Computed values

At the SevenNet-l3i5 (machine-learned potential) level, HfSi₄Ti (Amm2) shows a bulk modulus of 149 GPa.

According to SevenNet-0 (machine-learned potential), Al₂CoCu (P4/mmm) has a bulk modulus of 127 GPa.